Computed values

- Ga3As2Sb in P3m1, (11-20) surface, 4.2 Å film: AM05 (remark: doubtful: it includes the strain energy of another functional's geometry) surface energy per unit area 0.43 J m⁻²
- CN3Zr4 (010) in #12, 6.5 Å slab: r2SCAN (remark: doubtful: it includes the strain energy of another functional's geometry) surface energy per unit area 3.05 J m⁻²
- ordered CuIn0.5Al0.5O2 (10-10) in #164, 13.3 Å slab: PBEsol surface energy per unit area 0.48 J m⁻²
- CuPt-ordered GaP0.5As0.5 (11-20) in #160, 6.0 Å slab: PBE surface energy per unit area 0.68 J m⁻²
- α-NaFeO2-type SrHfN2 in R-3m, (11-20) surface, 6.6 Å film: PET-MAD-S 1.6 (machine-learned potential) surface energy per unit area 1.41 J m⁻²
- ordered AlP0.75As0.25 (010) in #8, 7.9 Å slab: PBE surface energy per unit area 0.82 J m⁻²
- Si2TaTi (11-20) in #187, 8.7 Å slab: PET-OMAD-S (machine-learned potential) surface energy per unit area 1.94 J m⁻²
- B1 OZn (110), 9.2 Å slab: BLYP+D3 surface energy per unit area 2.05 J m⁻²
- C8Rb (10-10) in #191, 12.8 Å slab: PBE (remark: doubtful: it includes the strain energy of another functional's geometry) surface energy per unit area 2.50 J m⁻²
- MgO3Si (100) in #12, 10.3 Å slab: LDA (remark: doubtful: it includes the strain energy of another functional's geometry) surface energy per unit area 1.66 J m⁻²
- rutile O2Sn (001) in #136, 4.8 Å slab: PET-OMat-S+D3(BJ) (machine-learned potential) surface energy per unit area 2.20 J m⁻²
- Pb3SSeTe (100) in #107, 6.5 Å slab: PBEsol surface energy per unit area 0.43 J m⁻²